{"formula": "monoclinic InN6ScW2", "sg": "Pm, no. 6", "xc": "HSEsol", "remark": "doubtful: it includes the strain energy of another functional's geometry", "mixing enthalpy with respect to P21/m ScWN3 and P21/m InWN3 [meV atom⁻¹]": 17.49}